formula, case, functional, remark, result
isolated neutral Hf–Hf atom pair, lowest unrestricted SCF solution located, scalar-relativistic r2SCAN, -, S² expectation value at an internuclear distance of 0.4 Å 0.04; S² expectation value at an internuclear distance of 0.45 Å 1.02; S² expectation value at an internuclear distance of 0.5 Å 0.00; S² expectation value at an internuclear distance of 0.6 Å 0.95; S² expectation value at an internuclear distance of 0.7 Å 0.00; S² expectation value at an internuclear distance of 0.8 Å 2.01
an isolated pair of neutral Ta and W atoms, "lowest electronic state found, spin-unrestricted", scalar-relativistic r2SCAN, -, S² expectation value at an internuclear distance of 1.6 Å 0.75; S² expectation value at an internuclear distance of 1.8 Å 0.86; S² expectation value at an internuclear distance of 2 Å 1.44
an isolated pair of neutral Cr and Hf atoms, "lowest electronic state found, spin-unrestricted", scalar-relativistic r2SCAN, -, S² expectation value at an internuclear distance of 0.3 Å 2.02; S² expectation value at an internuclear distance of 0.35 Å 2.02; S² expectation value at an internuclear distance of 0.4 Å 0.00; S² expectation value at an internuclear distance of 0.45 Å 0.00; S² expectation value at an internuclear distance of 0.5 Å 0.00; S² expectation value at an internuclear distance of 0.6 Å 0.00
isolated neutral V–Se atom pair, lowest unrestricted SCF solution located, scalar-relativistic r2SCAN, -, S² expectation value at an internuclear distance of 0.6 Å 0.75; S² expectation value at an internuclear distance of 0.7 Å 0.75; S² expectation value at an internuclear distance of 0.8 Å 0.75; S² expectation value at an internuclear distance of 0.9 Å 0.75; S² expectation value at an internuclear distance of 1 Å 3.76; S² expectation value at an internuclear distance of 1.1 Å 8.76
isolated neutral Li–Rh atom pair, lowest unrestricted SCF solution located, scalar-relativistic r2SCAN, -, S² expectation value at an internuclear distance of 0.1 Å 0.00; S² expectation value at an internuclear distance of 0.125 Å 0.00; S² expectation value at an internuclear distance of 0.15 Å 0.00; S² expectation value at an internuclear distance of 0.2 Å 0.00; S² expectation value at an internuclear distance of 0.25 Å 0.00; S² expectation value at an internuclear distance of 0.3 Å 0.00
an isolated pair of neutral Mg and Sb atoms, "lowest electronic state found, spin-unrestricted", scalar-relativistic r2SCAN, the basis may hold a barely bound electron too tightly, S² expectation value at an internuclear distance of 0.4 Å 0.75
isolated neutral Mn–Pb atom pair, lowest unrestricted SCF solution located, scalar-relativistic r2SCAN, -, S² expectation value at an internuclear distance of 0.8 Å 0.79; S² expectation value at an internuclear distance of 0.9 Å 0.76; S² expectation value at an internuclear distance of 1 Å 3.76; S² expectation value at an internuclear distance of 1.1 Å 8.76; S² expectation value at an internuclear distance of 1.2 Å 2.04; S² expectation value at an internuclear distance of 1.3 Å 1.82
isolated neutral Cu–Pd atom pair, lowest unrestricted SCF solution located, scalar-relativistic r2SCAN, -, S² expectation value at an internuclear distance of 0.3 Å 0.75; S² expectation value at an internuclear distance of 0.35 Å 0.76; S² expectation value at an internuclear distance of 0.4 Å 3.76; S² expectation value at an internuclear distance of 0.45 Å 0.78; S² expectation value at an internuclear distance of 0.5 Å 0.76; S² expectation value at an internuclear distance of 0.6 Å 0.76